Calculated properties

Task: estimate the r²SCAN+rVV10 result for one H2O molecule in organosilicate glass (SiCOH) with CH3/Si = 1 (Si22C22O33H66 model) (at one cell's lowest site, centred 2.72 Å from the nearest atom of the undisturbed glass, closest contact H to O 2.14 Å, at rest) (remark: the glass is a bond-switching model).
Answer: ω_harm of the guest (highest mode, fixed host) 3810 cm^-1, 2nd highest harmonic frequency from the guest-only partial Hessian 3690 cm^-1, 3rd highest harmonic frequency of the guest (host atoms fixed) 1630 cm^-1, ω_harm of the guest (4th highest mode, fixed host) 430 cm^-1, ω_harm of the guest (5th highest mode, fixed host) 350 cm^-1 and ω_harm of the guest (6th highest mode, fixed host) 260 cm^-1

Q: What does r²SCAN+rVV10 give for a Cl atom (bonded to Si; Cl-Si 2.03 Å; one of 4 alike) of intact adsorbed Si2Cl6 on amorphous Al2O3 with 7.2 OH per nm² (coverage 0.90 per nm²) (remark: one small patch, and a learned potential made the glass; the surface is metastable, as it has a lower form; a bond of the surface opens)?
A: The vertical distance above the highest heavy atom of the adsorbate-free surface is 3.4 angstrom.